BiSeBr in Pnma, +0.8% uniaxial strain along [100]
functional: PBE+D3(BJ)
longest center-to-vertex distance in the Br coordination polyhedron: 3.068 Å

PtNi3Ge2Si2 in Pm, no. 6, under 3 GPa
functional: GGA-PBE
longest center-to-vertex distance in the Pt coordination polyhedron: 2.880 Å
ΔV/V_0: -1.911 %

MoVS3Te in P3m1, no. 156, (0001) plane strained biaxially by +2.4%
functional: DFT-LDA
largest local magnetic moment (spin contribution): 0.305 μB

Bi3SbTe6, 2D sheet, under an in-plane biaxial strain of -2.4%
functional: GGA-PBEsol
conduction band minimum below the vacuum level: 4.01 eV